DFT results

F at the Σ7 (321)[-111] symmetric tilt grain boundary in bcc Mo, interstitial, 5.38 solute atoms per nm²
functional: DFT (r2SCAN)
shortest F–Mo interatomic distance: 2.20 Å
shortest F-F contact: 2.73 Å
Bader charge of the F solute: -0.81 e
increase in normal expansion over the pure, solute-free grain boundary: 0.40 Å